| Compound | Space group | System | Method | Energy relative to the P2 order with 75% unlike pairs [meV/atom] |
|---|---|---|---|---|
| monoclinic ordered ScTa0.5Nb0.5O4 | P2, #3 | P2 order with 50% unlike pairs | r²SCAN | 48.70 |